Simulation summary

* Ti₂ScMgN (P4/mmm): PET-MAD-S 1.6 (machine-learned potential) cell volume per atom 15.8 Å^3/atom
* RhAuSn2 (P-3m1): LDA mean density of states in a window of roughly ±0.2 eV centred on EF 0.418 states/eV per atom